Computed values

At the r2SCAN+rVV10 level, Zr2ZnIn3 (I-4m2, No. 119) shows an enthalpy of formation of -0.40 eV/atom. According to PBEsol, with HSE06's band energies, ilmenite-type cadmium metagermanate has an acoustic-phonon share of the inverse hole mobility 1/μh (nearest 5%) of 0.00 %, a momentum scattering time of holes of 5 fs, a μh along c (tetragonal, trigonal or hexagonal) of 3 cm² V⁻¹ s⁻¹, a hole mobility μh along the most favorable axis, calculated with full matrix elements of 3 cm² V⁻¹ s⁻¹, a p-type Seebeck coefficient magnitude predicted by that model for 10¹⁸ carriers/cm³ of 750 μV K⁻¹ and a m*_DOS,h (HSE06 bands) of 13.90 m_e. At the derived from AMSET without the carriers' screening of phonons (r2SCAN's bands fitted to HSE06's, with spin-orbit coupling), and from the phonons' Boltzmann equation (r2SCAN+rVV10) level, ZrGe2O6 (P42/mnm, No. 136) (temperature: 900, bands: hse06, carriers: holes, doping: 19) shows a figure of merit zT at 900 K and optimal hole doping, with κl scaled from its 300 K value of 0.050. At the Meep, on r2SCAN+rVV10 level, antimony (Sb) (Im-3m, No. 229) shows a wire-grid polarizer extinction ratio at 193 nm of 7.3 dB and a transmittance of the wire-grid polariser at a wavelength of 193 nm of 28 %. At the DFT (PBEsol) level, stannite-type Cu2HgSnTe4 shows a volume per atom of 29.5 A^3/atom. According to hybrid DFT (HSE06), YCu2ScTe4 (P2/m, No. 10) has a theoretical energy band gap of 0.73 eV. At the r2SCAN+rVV10 level, CdZn2Te3 (Imm2, No. 44) (temperature: 300) shows a κph ∥ c (300 K, BTE, r2SCAN) of 6.99 W m⁻¹ K⁻¹. According to DFT (r2SCAN), monoclinic rubidium tantalate (C2/m, No. 12) has a modulus of elasticity in shear of 29 GPa and a Young's modulus of elasticity of 78 GPa. At the DFT (r2SCAN) level, Zr5AlPb3 (P63/mcm) shows a density of 9.15 g/cm3, a formation energy with respect to competing phases of -26 meV/atom, a cohesive energy Ec of 4.95 eV/atom and a total density of states (TDOS) at EF of 0.64 per eV per atom. According to a photodiode's simulation (drift-diffusion, with HSE06's gap and AMSET on r2SCAN's bands), orthorhombic lanthanum scandate (Pnma, No. 62) has a bandwidth (BW) as a photodiode of 1.43 GHz, a bandwidth-efficiency product of 1.43 GHz, a saturation photocurrent density of 358.2 A/cm² and a QE at 193 nm of 100 %. At the DFT (r2SCAN) level, TaNb2C2 (R-3m) shows a modulus of elasticity in shear of 148 GPa and a Young's modulus of elasticity of 373 GPa. According to DFT (r2SCAN), CaTh4Bi5 (Immm, No. 71) has a bulk modulus B of 65 GPa. At the a learned potential, harmonic, on a structure that the potential relaxed and DFT didn't level, AgPbI3 (Cmc21, No. 36) shows a minimum optical mode frequency at Γ from a machine-learning force field (MLFF, imaginary modes negative) of 17 cm⁻¹, a maximum phonon frequency at Γ from a machine-learned interatomic potential (no NAC) of 128 cm⁻¹, a minimum phonon frequency over cell-doubling q-points with a machine-learned interatomic potential (negative values denote imaginary frequencies) of 4 cm⁻¹, a wavenumber of the largest imaginary mode from a machine-learned force field (written as negative, 0 if absent) of 0 cm⁻¹, a maximum phonon frequency (machine-learning potential) of 133 cm⁻¹ and an average vibrational frequency calculated with a machine-learned force field of 69 cm⁻¹. At the DFT (r2SCAN) level, potassium triiodide (KI3) (Pnma, No. 62) shows a density of 4.03 g/cm3, a formation energy with respect to competing phases of -8 meV/atom and a cohesive energy Ec of 2.03 eV/atom. At the AMSET without the carriers' screening of phonons (r2SCAN's bands fitted to HSE06's, with spin-orbit coupling) level, Ba2GeP2 (P21/c, No. 14) shows a Fröhlich scattering fraction for electrons in the impurity-free crystal at 600 K of 95 %, an AMSET n-type PF_best/PF_worst at 600 K and the optimal doping for the best axis of 10.8, a maximum n-type power factor along the best axis at 600 K (AMSET) of 15.8 μW/(cm K²), an AMSET n-type conductivity at 600 K for n = 10¹⁹ cm⁻³ of 22 S/cm and an electron mobility at n = 10¹⁹ cm⁻³ and 600 K (AMSET) of 14 cm² V⁻¹ s⁻¹. According to isotropic Eliashberg theory in r2SCAN, ZrNb2C3 (P-3m1, No. 164) (spin-orbit: if heavy) has an isotropic Eliashberg Tc of 8.4 K. At the DFT (r2SCAN) level, K2CaP2O6 (R-3m, No. 166) shows a volume per atom of 15.1 A^3/atom. According to DFT (r2SCAN), Mn3Co4Ge (I4/mmm, No. 139) has an enthalpy of formation of -0.19 eV/atom. At the r2SCAN+rVV10 level, TlCa4O5 (I4/m, No. 87) shows a bulk modulus B of 116 GPa. At the DFT (r2SCAN) level, W3Mn2 (P4/mmm, No. 123) shows a largest local moment of 2.46 Bohr magnetons, a magnetisation μ0M of 0.47 T, a spin polarization ratio at the Fermi energy (absolute value) of 59 % and an E(lowest non-FM order) − E(FM) of 25 meV per magnetic atom. At the an optimally tuned hybrid (PBE-based, with a spin-orbit correction) level, ordered Mg0.25Zn0.75S (P-43m, No. 215) shows a theoretical difference between the minimum direct gap and the fundamental gap with the optimally tuned hybrid functional of 0.00 eV. At the HSE06+D3 level, AgScS2 (R3m, No. 160) shows a static k value of 14.8. According to r2SCAN+U, with HSE06's ε∞, pseudobrookite ferric titanate has a static k value of 22.4. According to DFT (r2SCAN), the (10-11) surface of ordered Mg0.75Cd0.25Rh (R-3m, No. 166) has a surface energy γ of 1.73 J m-2.